DFT results

r2SCAN run on NaBeH3 (space group Pnma) finished: net moment = 0.00 μB/atom
r2SCAN+rVV10 run on LiNi2FeO4 (space group I4/mmm) finished: net moment = 0.00 μB/atom
optB86b-vdW run on Ag2CO3 (space group P21/m) finished: net moment = 0.00 μB/atom
r2SCAN+rVV10 run on zabuyelite (lithium carbonate) (space group C2/c, No. 15) finished: net moment = 0.00 μB/atom
r2SCAN run on Li2AuSn2 (space group I41/amd, No. 141) finished: net moment = 0.00 μB/atom
PBE run on CaSn (space group Pm-3m, No. 221) finished: net moment = 0.00 μB/atom
r2SCAN run on KCoF4 (space group Cm, No. 8) finished: net moment = 0.22 μB/atom
PBE run on BeZrO2S (space group C2221, No. 20) finished: net moment = 0.00 μB/atom